Calculated properties

the reactant complex of the gas-phase ligand exchange RhCl(PF3)2 + Zn(C2H5)2 → Rh(C2H5)(PF3)2 + Zn(C2H5)Cl, singlet / ωB97X-D3(BJ) / MBO(Rh–H) for the longer additional inter-reactant bond: 0.16 / q_Hirshfeld (first reactant fragment): 0.04 e
bare monoclinic ZrO2(-111), Cl atom (bonded to Zr of the surface) of reacted HCl (split into Cl (on Zr) and H (on O)), coverage 0.75 per nm² / r2SCAN ΔSCF on r2SCAN+rVV10 geometries (remark: its lab check passed, but had no case like this; other products may be lower) / Cl 2p3/2 XPS binding energy referred to the vacuum level of the surface before adsorption and calibrated to a single measured peak: 203.24 eV
W [Im-3m, cubic], Cu_W at the unstable stacking fault along the 1/2[11-1] slip path on (112) / RPBE on r2SCAN geometries (remark: not checked against measurements; the reference site may not be converged) / E_seg at the site nearest the fault plane, negative for binding: -0.939 eV
InN [P63mc], inversion domain boundary of the type IDB* on (10-10), under 2% tensile biaxial strain in the plane / r²SCAN / excess volume per unit fault area, ΔV/A: 0.046 Å